Simulation summary

Formula  Space group  System  Method  Remark  Result
Li₃Cu₂Al₅Se₄S₆  C222, No. 21  substitutional As on the Se site  r2SCAN, against HSE06's band edges  -  donor level below the CBM 2.83 eV; E_A − E_V 1.32 eV; depth ΔE of the deepest defect level from the closer of E_c and E_v 1.32 eV; acceptor PL peak energy 1.57 eV; classical energy barrier to non-radiative capture at the defect 1.36 eV
W₄TeS₇  R3m, No. 160  -  r2SCAN+D4  -  mass per unit volume 7.72 g/cm³; decomposition energy (negative if stable) 20 meV per atom
IrIn₃₁Sb₃₂  Cm, No. 8  -  RPBE  +2.96 eV on another face  E_ad of C using RPBE 2.61 eV
Ti4S9  R-3m  -  hybrid DFT (HSE06)  -  calculated E_gap 0.00 eV
(110) gamma-brass Cu₅Zn₈ surface  -  -  DFT (r2SCAN)  -  workfunction 4.71 eV
Zr₃TiN₅  Cm, No. 8  -  DFT (r2SCAN)  -  E_f -1.79 eV per atom
ZrTa₂SnC₂  R3̄m, No. 166  -  DFT (r2SCAN)  -  modulus of rigidity 105 GPa; Young's modulus 261 GPa
Ag2HfI2Cl4  P2/c  -  r2SCAN+rVV10  -  calculated E_gap 1.85 eV